{"compound": "SiO2 on (001) silicon", "system": "Si dangling bond (backed by three Si, a centre of the Pb family) near the interface, 0.9 Å into the Si from interface 1, total charge +1, reaction: Si-H + H on an anion → bare Si + H2", "method": "r2SCAN meta-GGA", "remark": "one path at one site in one model; the H2 is bound to the site; may include a change elsewhere in the stack; the reactants have a lower arrangement; the same calculation in HSE06 missed its lab check", "forward barrier height [eV]": 0.81, "reaction energy (negative = exothermic) [eV]": 0.41}
{"compound": "amorphous In-Ga-Zn oxide (In:Ga:Zn = 4:2:3)", "system": "O atom (bonded to 1 Ga and 3 Zn at 1.90 to 2.09 Å), defect-free, quenched sample 6", "method": "LAK on r2SCAN geometries", "remark": "such values missed their lab check; a learned potential made the glass; the sign means little, as η is near 1", "C_Q(¹⁷O) [MHz]": -2.10}
{"compound": "the gas-phase reaction Al3H3(CH3)6 → 3 AlH(CH3)2", "method": "ωB97M-V//PBE0-D3(BJ)", "remark": "not checked against measurements", "enthalpy change of dissociation at 298 K [kJ mol⁻¹]": 235.9}
{"compound": "gas-phase reaction CoCp(CO) + HOSiH2OSiH2OH → CoH(OSiH2OSiH2OH)Cp(CO)", "system": "second reactant: a molecular model of a pair of neighbouring silanols; surface modeled: silica", "method": "r2SCAN-D4//ωB97X-D3(BJ)", "remark": "not checked against measurements; a proton relay through the neighboring OH wasn't searched, and can be far lower", "activation enthalpy ΔH‡ at 298 K for the triplet pathway from isolated reactants [kJ mol⁻¹]": 79.7}
{"compound": "the aqueous cleavage of the Si-N bond of Si(OH)3-NHSiF3 (a cluster model of silicon nitride) by HF2⁻", "system": "3 further explicit waters, etchant at 1 mol/L, associative path", "method": "ωB97M-V/C-PCM//B3LYP-D4", "remark": "this method missed its lab check; the change with temperature is unreliable; a lower path may exist; ωB97M-V's Si-N barriers are far below those from measured etch rates", "log10 of the pseudo-first-order Eyring rate constant per bond in s⁻¹ at 80 °C and 1 mol/L etchant": 0.0}
{"compound": "amorphous Al2O3 with 7.2 OH per nm²", "system": "reaction OH* + Hthd → thd* + H2O (Hthd = 2,2,6,6-tetramethyl-3,5-heptanedione (enol)), 2.22 nm² cell, gas at 10 Pa", "method": "transition-state theory on r2SCAN+rVV10", "remark": "this method missed its lab check on sticking probabilities; one patch of a glass that a learned potential made; the slab has a lower form", "log10 of the net turnover frequency in s⁻¹ at 150 °C, neglecting competing reactions": 4.3, "log10 of the net turnover frequency in s⁻¹ at 250 °C, neglecting competing reactions": 4.2, "log10 of the net turnover frequency in s⁻¹ at 350 °C, neglecting competing reactions": 3.8, "log10 of the net turnover frequency in s⁻¹ at 450 °C, neglecting competing reactions": 3.1}
{"compound": "TiCl4 adsorbed on bare Ti-terminated TiN(111)", "system": "associative (non-dissociative) adsorption at 1.08 nm⁻²", "method": "r2SCAN+rVV10", "remark": "this method missed its lab check; partly dissociated, with a bond stretched by over 18%; may include a change of the slab's magnetic state; the slab's magnetism is unchecked; the slab's magnetism is probably much exaggerated; at best metastable, as a reacted form is lower in r2SCAN+rVV10", "adsorption energy, defined as E(adsorbate/surface) − E(surface) − E(free adsorbate) [eV]": -5.65}
{"compound": "one Cu interstitial in carbon-doped oxide (SiCOH) with a methyl-to-Si ratio of 1/3", "system": "charge state -1, EF at midgap, averaged over the lowest-energy site of each cell", "method": "PBEsol on r2SCAN geometries", "remark": "not checked against measurements; the glass is a bond-switching model", "solution energy referenced to bulk Cu [eV]": 4.26, "solution energy (atomic Cu reference) [eV]": 0.18}
{"compound": "the gas-phase reaction Si(tBu)4 → Si(tBu)3 + tBu", "method": "a collision-limit estimate on ωB97M-V//PBE0-D3(BJ)", "remark": "not checked against measurements", "upper-limit estimate of log10(k∞ / s⁻¹) at T = 200 °C": -10.4, "upper-limit estimate of log10(k∞ / s⁻¹) at T = 300 °C": -4.7, "upper-limit estimate of log10(k∞ / s⁻¹) at T = 400 °C": -0.7}
{"compound": "perovskite SrTiO3:La,Ga (1 La_Sr + 1 Ga_Ti per 8 f.u.)", "system": "one quasirandom arrangement, vanishing stress tensor, sp. gr. P1, pseudocubic directions labeled so that a ≤ b ≤ c", "method": "r2SCAN+rVV10", "remark": "not checked against measurements; functionals disagree on how polar it is; the cell is polar, so this may be a frozen ferroelectric's response; its symmetry isn't settled; omits the quantum motion that keeps real SrTiO3 non-polar; includes local shifts around the defects", "ionic polarization calculated from formal charges [μC cm⁻²]": 3.3}
{"compound": "formation of [PO3(OH)]²⁻(aq) and H⁺(aq) from [PO2(OH)2]⁻(aq)", "method": "r2SCAN-D4/SMD//B3LYP-D4 with 12 explicit outer waters", "remark": "the same calculation in ωB97M-V/SMD missed its lab check; the method's mean absolute error on like measurements is 2.6 log units", "ionisation constant pKa at 25 °C": 4.9}
{"compound": "2H-aluminum nitride", "system": "Y_Al–V_Al center, μ_tot(q = +1) = 2 μB, μ_tot(q = 0) = 3 μB, q = 0 in a metastable atomic configuration", "method": "HISS", "remark": "the same atoms are lower as another defect; a lower electronic state was found; such values missed their lab check", "reorganisation energy λ for q = +1, starting at the q = 0 equilibrium geometry [eV]": 1.31, "HR factor, q = +1, starting at the q = 0 geometry": 27, "effective phonon energy at charge +1, +1/0 configuration coordinate [meV]": 45, "reorganisation energy λ for q = 0, starting at the q = +1 equilibrium geometry [eV]": 1.29, "HR factor, q = 0, starting at the q = +1 geometry": 25, "effective phonon energy at charge 0, +1/0 configuration coordinate [meV]": 47}
{"compound": "Co(CH2CHCH2)(CO)3(ads) → Co(CO)3(ads) + CH2CHCH2(ads) on CoSi2(111) with Si termination", "method": "rev-vdW-DF2", "remark": "this method missed its lab check; an adsorbed state has a lower form, perhaps behind a barrier; DFT didn't follow the whole path", "Ea from the adsorbed reactant [eV]": 0.87}
{"compound": "freestanding HfO2 membrane with (-111) faces and 6 cation layers, derived from the monoclinic P21/c polymorph", "system": "bare, doped with 1 Si for Hf per 44 Å² cell, dopants in the middle layers", "method": "r2SCAN+rVV10", "remark": "not checked against measurements", "avg. effective CN of Si": 5.2, "average nearest-neighbor bond length of Si [Å]": 1.809, "average Bader charge on the silicon atoms [e]": 3.21, "average bond vector change in regions remote from the dopants [Å]": 0.07}
{"compound": "K4P3", "space_group": "Cmcm", "system": "r2SCAN structure, axes a < b < c", "method": "r2SCAN meta-GGA", "remark": "without dispersion, so weakly bound layers or chains may lie too far apart", "resistivity–mean free path product for transport along a, constant-λ approximation [×10⁻¹⁶ Ω m²]": 29.2, "b-axis ρ₀λ figure of merit in the constant-mean-free-path approximation [×10⁻¹⁶ Ω m²]": 1080, "product of bulk resistivity and electron mean free path for current along c, with constant mean free path [×10⁻¹⁶ Ω m²]": 227, "product of bulk resistivity and electron mean free path ρ0λ (constant λ, conductivity averaged over directions) [×10⁻¹⁶ Ω m²]": 75.7}
{"compound": "unsupported w-ZnO(0001) film (P6_3mc, 2 cation layers)", "system": "(2×2) surface cell of 36 Å², F⁻ added to the positive face and H⁺ to the negative face, 2 of each", "method": "r2SCAN+rVV10", "remark": "not checked against measurements", "average cation Bader charge in cation layer 1 (counted from the positive polar surface) [e]": 1.32, "average cation Bader charge in cation layer 2 (counted from the positive polar surface) [e]": 1.26}